According to rev-vdW-DF2, the reaction Mo(CH2CHCH2)Cp(CO)2* → Mo(CH2CHCH2)Cp(CO)* + CO* on Mo(321) precovered with 6.6 CO per nm² (1.67 nm² cell) (remark: the saddle has no imaginary mode on a rigid slab; the saddle is mainly another motion than the bond's breaking) has a molybdenum-carbon distance in the activated complex (bond being broken) of 3.20 Å, a q_Bader(ads) at the TS of -2.81 e and a ΔZPE‡ (forward) of 0.01 eV.